Computed values

r²SCAN+rVV10 predicts that a free-standing (0001) film of 6 cation layers cut from wurtzite (P63mc) GaN (2×2 cell, with 1 × (OH⁻ added on the positive face and H⁺ added on the negative face) per 35 Å² cell) (remark: not checked against measurements; without spin, though a triplet is lower in r2SCAN+rVV10; it may have no barrier to the lower form; only metastable) has an average nearest-neighbour bond length in cation plane 1 starting from the polarisation's positive face of 1.951 Å, an average nearest-neighbour bond length in cation plane 2 starting from the polarisation's positive face of 1.940 Å, an average nearest-neighbour bond length in cation plane 3 starting from the polarisation's positive face of 1.943 Å, an average nearest-neighbour bond length in cation plane 4 starting from the polarisation's positive face of 1.943 Å, an average nearest-neighbour bond length in cation plane 5 starting from the polarisation's positive face of 1.939 Å and an average nearest-neighbour bond length in cation plane 6 starting from the polarisation's positive face of 1.911 Å.
binary-encounter-Bethe (BEB) theory on G0W0 levels//ωB97X-D3(BJ) gives gaseous NH2I (name: iodoamine) (remark: not checked against measurements) an electron energy E_max at peak ionization cross section of 62 eV.